{"formula": "Rh adatom on Mo(110)", "xc": "r2SCAN+rVV10", "remark": "this method missed its lab check on barriers", "lowest hopping diffusion barrier [eV]": 0.657}
{"formula": "a single Cu adatom on Ru(0001) under 3% of biaxial compression", "xc": "RPBE", "remark": "not checked against measurements", "lowest hopping diffusion barrier [eV]": 0.086}
{"formula": "single Rh adatom on a bilayer of Ir adopting the in-plane lattice of Rh(111)", "xc": "RPBE", "remark": "not checked against measurements; the added element's arrangement is assumed", "lowest hopping diffusion barrier [eV]": 0.205}
{"formula": "a single Mo adatom on Cu(111) with Sb in a quarter of its top layer", "xc": "r2SCAN+rVV10", "remark": "not checked against measurements; functionals disagree on its spin; the added element's arrangement is assumed", "lowest hopping diffusion barrier [eV]": 0.178}
{"formula": "single Ag adatom on a clean TiN(111) slab terminated by Ti", "xc": "r2SCAN+rVV10", "remark": "this method missed its lab check on barriers; the program warned about an electronic state; the slab's magnetism may be an artefact", "lowest hopping diffusion barrier [eV]": 0.075}
{"formula": "lone phosphorus adatom on monolayer MoS2", "xc": "HSE06//r2SCAN+rVV10", "remark": "the same calculation in r2SCAN+rVV10 missed its lab check on barriers", "lowest hopping diffusion barrier [eV]": 0.583}
{"formula": "single Mo adatom on W(110) with Ta in a quarter of its top layer", "xc": "r2SCAN+rVV10", "remark": "not checked against measurements; the added element's arrangement is assumed", "lowest hopping diffusion barrier [eV]": 1.394}
{"formula": "single Ru adatom on clean TaC(100)", "xc": "r2SCAN+rVV10", "remark": "this method missed its lab check on barriers", "lowest hopping diffusion barrier [eV]": 0.160}